First-principles data

| crystal | space group | system | theory | remark | result | expt. |
|---|---|---|---|---|---|---|
| Rh₂Si (102) | Pnma | outer planes as cut: Rh/Si/Si2/Si at depths of 0.0/0.2/0.4/0.6 Å, axes: 5.5 × 3.9 × 7.4 Å | r²SCAN+rVV10//rev-vdW-DF2 | not checked against measurements | E_vac − EF 4.94 eV | - |
| Al3Ta | I4/mmm | (101) surface, outer planes as cut: Al/Al/Ta/Al at depths of 0.0/0.9/1.8/2.6 Å, axes: 3.8 × 3.8 × 8.6 Å | r²SCAN+rVV10//rev-vdW-DF2 | not checked against measurements | E_vac − EF 3.90 eV | Al3Ta (phase not stated): work function 3 eV (1500 K, approximate) |
| RhSi | Pnma | (201) surface, outer planes as cut: Rh/Rh/Si/Si at depths of 0.0/0.2/0.3/1.2 Å, axes: 5.6 × 3.1 × 6.4 Å | RPBE//rev-vdW-DF2 | not checked against measurements | E_vac − EF 4.21 eV | - |
| Mo₃Si (210) | Pm-3n | outer planes as cut: Mo4Si/Mo/Si/Mo at depths of 0.0/0.5/1.1/1.6 Å | optB88-vdW//rev-vdW-DF2 | not checked against measurements | E_vac − EF 4.68 eV | - |
| CuAl (201) | C2/m | outer planes as cut: AlCu/Al/Cu2/Cu at depths of 0.0/0.1/0.7/0.8 Å, axes: 12.1 × 4.1 × 6.9 Å | RPBE//rev-vdW-DF2 | not checked against measurements | E_vac − EF 4.17 eV | - |
| I-covered Cu(100) surface at θ = 0.25 ML | - | - | GGA-PBEsol | the added element's arrangement is assumed | E_vac − EF 4.35 eV | - |
| NaCl (111) | Fm-3m | 16.2 Å slab, relaxed in the 1×1 cell, cut between atomic planes 1.62 Å apart, with Na outermost on one side and Cl on the other | r²SCAN | may depend on the slab's thickness | E_vac − EF (on the side cut with Na outermost) 3.39 eV; E_vac − EF (on the side cut with Cl outermost) 8.85 eV | - |
| TiN (112) | Fm-3m | unreconstructed, vicinal to N-ended (111), lowest-energy edge termination in PBEsol at midway chemical potentials, whose least coordinated atom is N with 3 neighbours, with 0.33 fewer N atoms per period than the crystal and its terraces would have | RPBE on rescaled PBEsol geometries | not checked against measurements | E_vac − EF 5.14 eV | TiN (Fm-3m): work function 4.5 eV |